Relaxed structures from a DFT study of interstitial O near the interface of amorphous HfO2 on monolayer MoS2

They can include metastable forms and reference structures, such as a clean host or a free molecule. Learned potentials proposed many of the starting structures, and made any amorphous part.

A periodic cell (H16Hf92Mo32O193S64, charge +2), relaxed in HSE06+D3(BJ):
397
Lattice="12.6898 10.9897 0 -12.6898 10.9897 0 0 0 19.6023" pbc="T T T"
O 1.172 7.327 0.166
S 1.233 1.62 1.529
S -0.357 4.353 1.545
S 2.812 4.359 1.54
S -5.123 7.109 1.52
S -1.941 7.091 1.518
S 4.4 7.13 1.528
S 7.576 7.103 1.505
S -9.858 9.87 1.507
S -6.708 9.875 1.537
S -3.536 9.894 1.54
S -0.342 9.884 1.515
S 2.823 9.89 1.539
S 5.975 9.886 1.544
S 9.164 9.883 1.501
S -8.291 12.608 1.526
S -5.117 12.607 1.534
S 4.394 12.619 1.548
S 7.567 12.612 1.53
S -6.698 15.335 1.534
S -0.348 15.329 1.548
S 5.988 15.342 1.547
S -1.933 18.07 1.496
S 1.242 18.083 1.509
S 4.394 18.108 1.546
S -0.335 20.858 1.478
S -3.512 4.342 1.57
S 1.22 7.173 1.64
S -1.937 12.621 1.572
S 1.234 12.608 1.561
S 10.757 12.623 1.554
S -3.512 15.326 1.554
S 2.813 15.341 1.562
Mo 5.99 6.2 3.05
Mo -1.931 8.937 3.032
Mo 7.572 8.939 3.032
Mo -3.531 17.182 3.047
Mo -1.923 19.922 3.003
Mo 1.241 19.927 3.025
Mo -0.349 0.685 3.058
Mo -1.927 3.447 3.107
Mo 1.23 3.445 3.084
Mo -6.701 6.197 3.068
Mo -3.536 6.201 3.064
Mo -0.381 6.184 3.076
Mo 2.848 6.191 3.064
Mo -5.129 8.939 3.05
Mo -8.289 8.951 3.066
Mo 1.237 9.001 3.089
Mo 4.404 8.953 3.073
Mo -9.876 11.692 3.063
Mo -6.707 11.696 3.072
Mo -3.542 11.701 3.083
Mo -0.357 11.684 3.089
Mo 2.823 11.701 3.097
Mo 5.987 11.701 3.08
Mo 9.156 11.693 3.058
Mo -8.288 14.433 3.068
Mo -5.117 14.436 3.075
Mo -1.934 14.445 3.111
Mo 1.231 14.433 3.104
Mo 4.407 14.439 3.091
Mo 7.574 14.435 3.08
Mo -0.346 17.18 3.054
Mo 2.819 17.184 3.073
S -3.53 9.825 4.548
S 9.176 9.821 4.529
S -0.342 20.81 4.545
S 1.221 1.595 4.596
S -3.532 4.375 4.622
S -0.342 4.366 4.633
S 2.833 4.359 4.613
S -5.121 7.122 4.598
S -1.965 7.124 4.589
S 1.244 7.119 4.579
S 4.424 7.117 4.603
S 7.576 7.12 4.578
S -0.372 9.846 4.593
S -9.885 9.855 4.59
S -6.702 9.858 4.608
S 2.84 9.873 4.633
S 6.006 9.853 4.604
S -8.294 12.605 4.608
S -5.134 12.611 4.621
S -1.961 12.592 4.634
S 1.221 12.595 4.627
S 4.412 12.613 4.632
S 7.576 12.602 4.615
S 10.74 12.571 4.615
S -6.705 15.367 4.597
S -3.54 15.374 4.619
S -0.346 15.38 4.63
S 2.83 15.363 4.631
S 5.996 15.365 4.615
S -1.947 18.111 4.558
S 1.237 18.111 4.588
S 4.406 18.11 4.606
H -3.686 10.117 6.662
H 9.004 10.153 6.684
H -1.351 7.459 6.896
H -1.415 18.389 6.914
H -3.683 3.388 7.123
H -3.688 14.384 7.137
O -10.205 12.989 7.195
O 2.483 13.01 7.25
O -0.627 2.572 7.319
O -0.5 7.534 7.337
O -0.795 10.67 7.284
O 11.87 10.661 7.254
O -0.557 18.478 7.339
O -3.541 10.767 7.353
O 9.138 10.806 7.374
O -0.643 13.558 7.352
H -6.374 16.415 7.438
H 6.292 16.39 7.423
O -5.941 6.248 7.533
Hf -1.982 12.183 7.535
O 1.614 4.761 7.592
O 6.726 6.293 7.564
Hf 10.722 12.192 7.558
O 1.583 15.723 7.634
O 3.64 6.627 7.656
O 3.627 17.556 7.661
O -8.4 9.768 7.803
O 5.324 14.844 7.818
O -7.362 14.857 7.787
O -10.807 9.76 7.927
O 4.304 9.802 7.852
O -3.753 13.782 7.892
O 8.967 13.809 7.905
O 1.905 9.778 7.978
O -7.527 12.047 8.233
Hf 1.053 2.848 8.294
Hf 3.607 4.734 8.28
O -1.65 5.021 8.313
Hf -9.608 11.478 8.29
O 5.163 12.076 8.305
Hf 3.58 15.667 8.3
O -1.703 15.994 8.34
Hf -0.028 9.297 8.413
Hf 3.089 11.506 8.351
Hf 1.02 13.819 8.357
Hf -0.057 20.259 8.361
Hf 0.127 5.835 8.531
O -5.131 8.95 8.468
O 7.553 8.988 8.5
Hf -9.464 8.201 8.593
Hf 3.248 8.229 8.647
Hf -6.111 13.557 8.635
Hf 0.087 16.791 8.564
Hf 6.583 13.569 8.688
Hf -6.722 10.184 8.816
Hf 5.969 10.216 8.881
O 1.268 18.501 9.042
O 1.295 7.517 9.081
Hf -5.478 7.015 9.234
O -5.205 11.623 9.242
O 1.044 1.121 9.278
Hf 7.197 7.056 9.264
O 7.494 11.657 9.288
O 1.047 12.081 9.332
O -3.57 6.416 9.399
O -1.977 8.822 9.399
Hf -3.588 10.027 9.383
Hf 9.106 10.056 9.415
O -2.246 11.685 9.429
O -1.992 19.81 9.394
O -7.39 8.039 9.537
O 10.462 11.703 9.456
O -3.606 17.397 9.45
O 2.967 3.2 9.566
Hf -3.057 4.401 9.553
O 5.292 8.083 9.594
O 2.948 14.147 9.617
O -5.205 15.324 9.562
O 7.507 15.347 9.579
Hf -3.079 15.375 9.606
O 0.584 4.255 9.852
O 0.518 15.219 9.872
O 3.711 5.519 10.18
O 3.735 16.452 10.196
O -9.55 11.132 10.301
O 0.407 20.701 10.312
O -0.472 6.535 10.437
O 0.448 9.682 10.375
O 3.163 11.126 10.36
O -1.579 3.172 10.535
O -6.743 13.486 10.505
O -0.461 17.518 10.465
O 5.974 13.52 10.566
O -1.597 14.156 10.596
O 3.056 19.249 10.708
O 3.052 8.264 10.781
O -4.235 8.497 10.835
O -6.928 10.522 10.751
O 5.792 10.555 10.822
Hf -2.459 7.33 10.913
O 8.458 8.528 10.855
Hf -2.461 18.317 10.92
O -4.148 13.579 11.022
O -6.184 6.185 11.079
O 6.481 6.175 11.072
O 8.556 13.619 11.08
Hf 0.879 18.959 11.148
Hf 0.89 7.927 11.199
Hf -11.534 11.486 11.153
Hf 1.176 11.466 11.217
Hf 4.63 17.94 11.236
O -2.423 5.319 11.34
Hf 4.618 6.954 11.294
O -3.812 10.878 11.305
O 8.892 10.92 11.335
Hf -2.386 12.521 11.305
Hf 10.308 12.56 11.335
Hf 2.954 3.958 11.44
Hf -5.588 12.005 11.386
O -2.411 16.315 11.365
Hf 7.115 12.031 11.459
Hf 3.016 14.903 11.494
Hf -5.842 15.098 11.54
Hf -0.471 4.66 11.551
Hf 6.906 15.128 11.585
Hf -0.476 15.626 11.635
Hf -8.673 10.153 11.829
Hf 4.039 10.161 11.895
O 1.516 5.372 11.985
O 1.537 16.264 11.985
O 1.815 2.254 12.083
O -1.045 8.259 12.105
O 1.84 13.215 12.143
O -1.035 19.235 12.127
O -0.641 0.745 12.207
O -0.647 11.729 12.2
O -7.813 15.146 12.293
O 4.954 15.145 12.34
O -10.661 10.159 12.435
O -7.514 8.545 12.488
O 5.216 8.561 12.514
O 2.069 10.176 12.533
Hf -4.423 9.267 12.732
Hf 8.278 9.265 12.765
O -3.404 7.379 12.994
O -8.197 11.582 13.026
O -5.829 13.363 13.032
O -4.477 15.603 13.015
O -3.389 18.353 12.972
O 1.548 18.788 12.995
O -4.427 4.66 13.107
O 3.768 6.471 13.123
O 1.517 7.824 13.093
O -5.592 10.816 13.127
O 4.559 11.569 13.105
O 6.906 13.395 13.108
O 3.784 17.423 13.072
O 7.16 10.848 13.209
O -0.382 3.512 13.28
O -2.884 12.64 13.283
O 9.841 12.695 13.342
O -0.348 14.516 13.379
O 9.969 9.797 13.53
O -0.509 6.105 13.559
O -2.751 9.802 13.563
O -0.469 17.09 13.631
O 2.752 3.996 13.718
O 2.831 14.943 13.728
Hf 1.797 6.036 14.011
Hf -1.629 8.008 14.037
Hf 1.806 16.988 13.961
Hf -1.616 18.885 14.034
Hf 1.33 2.52 14.103
Hf 11.195 11.298 14.126
Hf -1.5 11.352 14.131
O -6.597 5.911 14.219
O 6.056 5.891 14.154
Hf 1.354 13.529 14.158
Hf -7.729 7.634 14.293
Hf 5.053 7.67 14.338
Hf -4.138 13.947 14.274
Hf 8.557 13.978 14.341
Hf 1.6 20.367 14.34
Hf 4.648 4.434 14.407
Hf -4.578 6.295 14.433
O -5.511 8.289 14.372
O 7.221 8.26 14.377
Hf 1.616 9.389 14.441
Hf -6.798 11.873 14.37
Hf 4.689 15.404 14.446
Hf -4.599 17.215 14.363
O -0.4 9.624 14.482
Hf 5.934 11.848 14.476
O -11 11.467 14.629
O -0.43 20.527 14.551
O 1.756 11.452 14.726
O -9.138 9.049 14.811
Hf -1.136 4.7 14.888
O 3.563 8.965 14.896
O -2.507 6.296 15.149
O -7.878 13.466 15.121
Hf -1.091 15.723 15.149
O -2.654 17.126 15.099
O 4.82 13.453 15.173
O -0.231 1.735 15.337
O -0.222 12.668 15.348
O 0.971 15.497 15.329
O 1.353 18.469 15.345
O 0.823 4.483 15.361
O 3.483 5.838 15.444
O -2.467 14.215 15.432
O 3.505 16.847 15.422
O -2.429 3.252 15.529
O 1.109 7.406 15.479
O -5.144 12.687 15.523
O -4.833 15.465 15.489
O -4.724 4.589 15.59
O -7.007 10.327 15.632
O 7.539 12.786 15.605
O 5.737 10.267 15.697
O -2.534 11.514 15.8
O 10.224 11.497 15.821
O -2.555 8.67 15.949
O 9.894 8.676 15.88
O 2.293 2.529 16.059
O 2.27 13.516 16.138
O 5.364 7.744 16.34
O -7.473 7.773 16.325
O -0.693 17.474 16.416
Hf -5.736 8.916 16.46
O -4.769 17.844 16.456
O -4.767 7.029 16.552
Hf 7.186 8.827 16.566
O -11.057 9.63 16.605
O -7.345 15.482 16.564
O 5.315 15.485 16.596
O 1.768 9.607 16.702
Hf 1.328 11.644 16.745
Hf -11.422 11.653 16.667
Hf -8.841 9.458 16.822
O -1.244 5.259 16.922
Hf 4.042 9.498 16.856
Hf -1.441 13.03 17.015
Hf -1.468 2.016 17.054
Hf -8.406 13.323 17.077
Hf 4.253 13.408 17.123
O -0.841 15.012 17.141
Hf -2.508 18.051 17.087
Hf -2.499 6.996 17.21
O 8.115 10.51 17.168
Hf 0.823 18.664 17.216
Hf 1.375 3.894 17.282
Hf 10.264 10.132 17.349
Hf -2.425 10.172 17.329
O -4.598 10.332 17.309
O -9.37 11.469 17.279
O 3.39 11.482 17.322
Hf 1.229 14.916 17.299
Hf -5.419 15.986 17.315
Hf -5.49 5.077 17.371
Hf 3.952 5.912 17.412
Hf 1.167 7.721 17.449
O -0.587 10.978 17.395
O 12.082 11.084 17.409
Hf 3.798 16.944 17.425
Hf -4.91 12.443 17.485
O -0.785 4.115 17.621
Hf 7.745 12.517 17.57
O 1.835 5.822 17.677
O -0.777 7.851 17.726
O 3.295 7.861 17.827
O 1.635 16.862 17.816
O 3.035 18.861 17.776
O 0.522 2.199 17.949
O -6.854 12.454 17.91
O -1.083 19.42 17.893
O 3.336 3.865 18.031
O 5.81 12.539 17.965
O 0.532 13.128 17.998
O 3.259 14.961 18.03
O 5.79 9.309 18.148
O -7.096 9.412 18.096
O -4.838 14.318 18.092
O 7.813 14.423 18.149
O 8.956 8.457 18.238
O -2.92 12.203 18.166
O 9.766 12.235 18.203
O -3.474 16.575 18.21
O -3.682 5.746 18.403
O 5.776 6.022 18.526
H -6.907 10.277 18.482
O 5.632 17.085 18.513
O -3.075 8.529 18.573
H 6.012 10.105 18.641
H -3.074 15.825 18.655
H -3.337 5.008 18.914
H 5.943 6.828 19.021
H -3.935 8.546 18.992
H -6.918 6.863 19.073
H 8.777 8.299 19.166

A periodic cell (H16Hf92Mo32O193S64, charge +1, net moment 1 μB), relaxed in HSE06+D3(BJ):
397
Lattice="12.6898 10.9897 0 -12.6898 10.9897 0 0 0 19.6023" pbc="T T T"
O 0.97 7.309 0.133
S 1.147 1.595 1.521
S -0.446 4.333 1.532
S 2.726 4.329 1.513
S -5.2 7.091 1.51
S -2.028 7.077 1.511
S 4.321 7.111 1.5
S 7.502 7.088 1.5
S -9.942 9.85 1.497
S -6.789 9.858 1.528
S -3.619 9.882 1.539
S -0.435 9.874 1.505
S 2.737 9.874 1.517
S 5.898 9.868 1.531
S 9.083 9.868 1.506
S -8.37 12.585 1.512
S -5.192 12.59 1.532
S 4.315 12.599 1.533
S 7.492 12.594 1.526
S -6.775 15.315 1.519
S -0.434 15.313 1.548
S 5.909 15.322 1.534
S -2.014 18.054 1.5
S 1.156 18.065 1.504
S 4.313 18.086 1.529
S -0.422 20.841 1.48
S -3.596 4.328 1.558
S 1.105 7.155 1.606
S -2.021 12.607 1.576
S 1.147 12.591 1.553
S 10.675 12.601 1.555
S -3.592 15.311 1.555
S 2.727 15.32 1.55
Mo 2.757 6.172 3.024
Mo 5.906 6.181 3.032
Mo -5.211 8.922 3.043
Mo -2.016 8.921 3.028
Mo 4.319 8.933 3.05
Mo 7.487 8.921 3.028
Mo -8.372 14.415 3.048
Mo -3.613 17.166 3.049
Mo -2.006 19.905 3.008
Mo 1.158 19.909 3.021
Mo -0.428 0.667 3.059
Mo -2.011 3.43 3.1
Mo 1.147 3.425 3.067
Mo -6.783 6.178 3.054
Mo -3.617 6.184 3.057
Mo -0.469 6.166 3.065
Mo -8.371 8.931 3.053
Mo 1.148 8.98 3.064
Mo -9.956 11.674 3.053
Mo -6.788 11.679 3.064
Mo -3.623 11.684 3.088
Mo -0.438 11.667 3.087
Mo 2.74 11.682 3.081
Mo 5.905 11.682 3.069
Mo 9.075 11.676 3.063
Mo -5.199 14.419 3.072
Mo -2.016 14.429 3.115
Mo 1.15 14.414 3.098
Mo 4.325 14.42 3.076
Mo 7.493 14.418 3.072
Mo -0.427 17.162 3.054
Mo 2.739 17.164 3.061
S -3.616 9.805 4.548
S 9.088 9.802 4.532
S -0.421 20.792 4.546
S 1.147 1.582 4.591
S -0.421 4.348 4.621
S -3.615 4.358 4.616
S 2.748 4.35 4.586
S -5.206 7.102 4.588
S -2.045 7.106 4.586
S 1.165 7.099 4.553
S 4.328 7.095 4.573
S 7.484 7.101 4.571
S -9.963 9.837 4.58
S -6.787 9.839 4.598
S -0.45 9.823 4.584
S 2.754 9.849 4.611
S 5.914 9.833 4.591
S -8.376 12.592 4.594
S -5.22 12.595 4.62
S -2.037 12.575 4.639
S 1.147 12.574 4.622
S 4.329 12.593 4.617
S 7.489 12.586 4.611
S 10.663 12.558 4.616
S 2.752 15.344 4.619
S 5.911 15.348 4.602
S -6.796 15.352 4.583
S -3.625 15.357 4.62
S -0.423 15.362 4.63
S -2.027 18.092 4.564
S 1.162 18.092 4.582
S 4.325 18.09 4.591
H -3.681 10.107 6.669
H 8.997 10.156 6.68
H -1.368 7.439 6.937
H -1.421 18.404 6.939
H -3.667 3.404 7.147
H -3.66 14.376 7.134
O -10.2 12.994 7.201
O 2.487 12.999 7.24
O -0.612 2.573 7.325
O -0.77 10.658 7.292
O 11.893 10.669 7.258
O -0.625 13.549 7.346
O -0.553 18.49 7.343
O -0.506 7.514 7.358
O -3.514 10.754 7.358
O 9.158 10.804 7.369
H -6.364 16.413 7.443
H 6.31 16.392 7.432
O -5.926 6.253 7.539
Hf -1.959 12.171 7.542
O 1.619 4.761 7.615
O 6.744 6.29 7.559
O 3.653 6.625 7.649
Hf 10.735 12.195 7.556
O 1.598 15.726 7.628
O 3.638 17.568 7.655
O -8.385 9.776 7.805
O 4.312 9.798 7.848
O 5.334 14.849 7.814
O -7.349 14.862 7.792
O -10.791 9.768 7.935
O -3.728 13.776 7.89
O 8.975 13.808 7.915
O 1.916 9.767 7.985
O -7.511 12.052 8.232
Hf 1.063 2.848 8.314
Hf 3.617 4.736 8.287
O -1.647 4.997 8.347
Hf -9.592 11.486 8.297
Hf 3.096 11.499 8.349
O 5.172 12.075 8.296
Hf 3.595 15.681 8.301
O -1.684 15.992 8.329
Hf -0.015 9.28 8.429
Hf 1.038 13.82 8.354
Hf -0.041 20.269 8.374
O -5.113 8.949 8.478
O 7.567 8.993 8.491
Hf 0.127 5.819 8.566
Hf -9.449 8.209 8.598
Hf -6.094 13.559 8.637
Hf 0.101 16.795 8.56
Hf 3.261 8.223 8.652
Hf 6.593 13.57 8.686
Hf -6.705 10.188 8.819
Hf 5.978 10.216 8.88
O 1.282 18.507 9.039
O 1.307 7.506 9.085
Hf -5.466 7.014 9.246
O -5.187 11.627 9.236
O 1.06 1.118 9.286
Hf 7.218 7.061 9.256
O 7.503 11.66 9.279
O 1.067 12.082 9.329
O -3.56 6.406 9.427
O -1.962 8.817 9.415
Hf -3.572 10.025 9.394
Hf 9.115 10.059 9.412
O -2.223 11.68 9.435
O -3.584 17.403 9.44
O -1.979 19.821 9.396
O -7.378 8.048 9.537
O 10.473 11.705 9.451
O 2.987 3.205 9.575
Hf -3.054 4.388 9.596
O 5.311 8.087 9.585
O 2.961 14.16 9.608
O -5.181 15.325 9.554
Hf -3.06 15.377 9.602
O 7.508 15.355 9.58
O 0.598 4.244 9.89
O 0.536 15.227 9.869
O 3.709 5.54 10.177
O 3.746 16.468 10.192
O -9.528 11.148 10.307
O 0.429 20.706 10.324
O 0.467 9.673 10.388
O 3.185 11.127 10.357
O -0.464 6.523 10.458
O -6.721 13.492 10.504
O -0.455 17.525 10.454
O -1.558 3.17 10.573
O 5.978 13.519 10.558
O -1.58 14.16 10.591
O -6.907 10.531 10.75
O 3.067 19.259 10.71
O 3.073 8.268 10.781
O 5.809 10.553 10.819
Hf -2.445 7.324 10.932
O -4.215 8.5 10.85
O 8.47 8.531 10.853
Hf -2.451 18.323 10.924
O -4.126 13.584 11.024
O -6.181 6.194 11.08
O 6.507 6.183 11.056
O 8.575 13.628 11.061
Hf 0.912 7.91 11.21
Hf -11.513 11.502 11.169
Hf 1.197 11.468 11.219
Hf 4.636 17.954 11.245
Hf 0.887 18.956 11.151
Hf 4.645 6.962 11.297
O -3.799 10.889 11.302
O 8.897 10.922 11.329
Hf -2.366 12.524 11.311
Hf 10.319 12.547 11.339
Hf 2.958 3.988 11.445
O -2.406 5.318 11.376
Hf -5.571 12.013 11.391
O -2.399 16.32 11.361
Hf 7.122 12.035 11.458
Hf 3.019 14.919 11.49
Hf -5.819 15.109 11.539
Hf -0.467 4.643 11.609
Hf 6.899 15.132 11.585
Hf -0.463 15.635 11.632
Hf -8.649 10.171 11.837
Hf 4.056 10.168 11.904
O 1.508 5.409 11.997
O 1.548 16.295 11.975
O 1.798 2.29 12.081
O -1.022 8.229 12.127
O 1.851 13.232 12.132
O -1.024 19.239 12.122
O -0.626 0.751 12.205
O -0.621 11.735 12.197
O -7.782 15.18 12.27
O 4.954 15.163 12.334
O -10.629 10.186 12.446
O -7.492 8.561 12.485
O 5.238 8.566 12.518
O 2.097 10.205 12.54
Hf -4.393 9.276 12.745
Hf 8.293 9.272 12.77
O -3.38 7.377 13.013
O -8.156 11.605 13.018
O -5.807 13.378 13.031
O -4.458 15.62 13.015
O -3.376 18.362 12.976
O 1.555 18.814 12.997
O -4.444 4.679 13.09
O 3.782 6.493 13.108
O 1.537 7.856 13.091
O -5.564 10.826 13.132
O 4.593 11.591 13.089
O 6.919 13.404 13.085
O 3.791 17.453 13.08
O 7.179 10.857 13.209
O -2.855 12.648 13.289
O 9.853 12.686 13.332
O -0.361 3.586 13.37
O -0.335 14.534 13.368
O -2.711 9.824 13.522
O 9.988 9.808 13.525
O -0.455 17.105 13.631
O 2.813 3.999 13.682
O -0.462 6.167 13.749
O 2.843 14.965 13.715
Hf 1.819 6.056 14.02
Hf 1.821 17.009 13.962
Hf -1.599 18.897 14.039
Hf 1.349 2.57 14.119
O 6.077 5.91 14.14
Hf -1.612 7.973 14.051
Hf -1.47 11.349 14.134
Hf 11.22 11.312 14.131
O -6.601 5.924 14.217
Hf 1.37 13.546 14.155
Hf -7.702 7.657 14.297
Hf 5.049 7.674 14.347
Hf -4.11 13.964 14.272
Hf 8.586 14.002 14.318
Hf 1.623 20.391 14.348
Hf 4.683 4.442 14.406
Hf -4.571 6.29 14.44
O -5.491 8.29 14.371
O 7.231 8.275 14.389
Hf -6.766 11.889 14.379
Hf -4.586 17.233 14.373
Hf 1.631 9.406 14.454
O -0.4 9.603 14.521
Hf 5.957 11.857 14.479
Hf 4.701 15.417 14.452
O -0.409 20.538 14.543
O -10.987 11.483 14.633
O 1.764 11.476 14.721
O -9.112 9.072 14.809
O 3.589 9.014 14.88
O -7.844 13.478 15.123
O -2.638 17.138 15.106
Hf -1.064 4.745 15.167
O -2.583 6.212 15.209
O 4.848 13.468 15.172
Hf -1.074 15.734 15.152
O -0.21 1.751 15.34
O 0.988 4.509 15.322
O -0.197 12.714 15.342
O 0.987 15.517 15.316
O 1.383 18.485 15.347
O 3.54 5.869 15.427
O -2.452 14.229 15.435
O 3.514 16.846 15.432
O -2.444 3.272 15.502
O 1.254 7.463 15.477
O -5.098 12.686 15.513
O -4.818 15.479 15.486
O -4.776 4.573 15.574
O -6.972 10.336 15.629
O 7.572 12.792 15.579
O 5.754 10.278 15.694
O -2.469 11.496 15.815
O 10.239 11.508 15.815
O -2.684 8.672 15.878
O 9.942 8.687 15.876
O 2.324 2.527 16.07
O 2.311 13.549 16.124
O -7.446 7.789 16.324
O 5.344 7.758 16.36
O -0.669 17.496 16.407
O 7.923 6.876 16.463
Hf -5.682 8.933 16.453
O -4.775 7.029 16.592
Hf 7.167 8.85 16.574
O -11.028 9.639 16.609
O -7.319 15.495 16.559
O 5.332 15.496 16.609
O 1.755 9.634 16.705
Hf -11.384 11.668 16.678
Hf 1.363 11.678 16.747
O -0.651 6.146 16.841
Hf -8.804 9.469 16.822
Hf 4.004 9.498 16.86
Hf -1.424 2.043 17.041
Hf -1.407 13.043 17.029
Hf -8.379 13.338 17.084
Hf 4.283 13.427 17.124
O -0.813 15.036 17.14
Hf -2.483 18.067 17.09
O -0.748 4.069 17.215
Hf -2.477 7.103 17.185
O 8.13 10.515 17.17
Hf 0.848 18.682 17.217
Hf 1.368 3.916 17.269
Hf -2.295 10.13 17.332
Hf 10.292 10.15 17.343
O -4.544 10.331 17.319
O -9.331 11.47 17.288
O 3.413 11.501 17.326
Hf 1.262 14.945 17.289
Hf -5.404 15.988 17.315
Hf -5.46 5.082 17.372
Hf 3.955 5.936 17.413
Hf 1.062 7.684 17.425
O -0.53 11.095 17.416
O 12.106 11.09 17.401
Hf 3.829 16.96 17.43
Hf -4.858 12.431 17.478
Hf 7.782 12.532 17.543
O -0.869 8.404 17.643
O 1.892 5.815 17.74
O 3.217 7.88 17.814
O 1.662 16.886 17.826
O 3.07 18.878 17.785
O -6.809 12.459 17.897
O 5.843 12.541 17.948
O -1.053 19.427 17.905
O 0.584 2.181 17.976
O 3.377 3.872 18.03
O 0.595 13.182 18.015
O 3.288 14.98 18.04
O -7.049 9.424 18.092
O 5.764 9.359 18.149
O -4.802 14.32 18.079
O 8.992 8.473 18.243
O -2.876 12.207 18.177
O 9.788 12.259 18.193
O 7.819 14.427 18.171
O -3.451 16.586 18.209
O -3.516 5.652 18.263
O 5.787 6.025 18.531
O -7.023 6.115 18.52
H -6.862 10.298 18.459
O -3.11 8.546 18.605
H 5.973 10.196 18.575
H -3.046 15.816 18.614
H -3.158 4.898 18.736
H -4.015 8.657 18.895
H 5.97 6.813 19.048
H -6.873 6.927 19.011
H 8.837 8.325 19.177
